Be2H6Mg (P-31m, no. 162) by DFT-r2SCAN -> formation energy per atom -0.07 eV atom⁻¹
ClF6O2P (C2/c, no. 15) by r2SCAN+rVV10 -> formation energy per atom -1.84 eV atom⁻¹